DFT results

Calculations on Ga5Al3N8 (Cm) (+2.4% isotropic strain within the (001) plane) with HSE06@PBE yield a calculated band gap of 3.43 eV.

With GLLB-SC, we obtain for ZrO2 (P42/nmc) (+1% uniaxial strain along [100]) a calculated band gap of 7.15 eV. As measured, unstrained ZrO2 (tetragonal, P42/nmc) has a band gap of 5.8 eV.

Calculations on W3Mo2 (Fmmm) (-3.6% isotropic strain within the (100) plane) with TPSS yield a calculated band gap of 0.00 eV.

Calculations on MoSTe (R3m) (+2.4% isotropic strain within the (0001) plane) with GW (G₀W₀@PBEsol) yield a calculated band gap of 0.55 eV.

With DFT (PBEsol), we obtain for GeOSe (P213) (at the lattice parameters of ZrOSe) a calculated band gap of 0.00 eV.

Calculations on LuAuSn (F-43m) with r2SCAN meta-GGA (remark: doubtful: so small a gap may close between the k-points) yield a calculated band gap of 0.06 eV.

With PBE+D3(BJ), we obtain for SiO2 (Pna21) (uniaxial strain ε = +3.6% along [001]) a calculated band gap of 5.63 eV. Experimentally, unstrained SiO2 (quartz, P3121) has a band gap of 9.0 eV (approximate).

With r²SCANh, we obtain for ScN (P63/mmc) (started as NiAs type) a calculated band gap of 1.04 eV. Experiment gives ScN (Fm-3m) a band gap of 0.9 eV.